| Compound | System | Functional | Remark | Quadrupole coupling C_Q of ⁷¹Ga [MHz] |
|---|---|---|---|---|
| a-InGaZnO₄ model prepared by cooling at 3 K/ps | Ga atom (bonded to 5 O; 3.75 Å from the defect) at an O vacancy with one H 2.2 Å away (charge -1; as H on metal; the missing O was bonded to 2 Ga and 1 Zn; the metals nearest to the vacant site are Ga at 1.6 Å, Ga at 1.6 Å, Zn at 2.1 Å, Ga at 3.2 Å and Zn at 3.4 Å) | HSE06 on r2SCAN geometries | such values missed their lab check; a learned potential made the glass; metals trap two of the electrons, and in HSE06 such forms are almost never as stable as charge +1; the sign means little, as η is near 1 | 11.1 |
| amorphous gallium-zinc oxide (1:1 Ga:Zn) | Ga atom (bonded to 4 O at 1.82 to 1.90 Å), defect-free, quenched sample 5 | LAK on r2SCAN geometries | such values missed their lab check; a learned potential made the glass | 11.0 |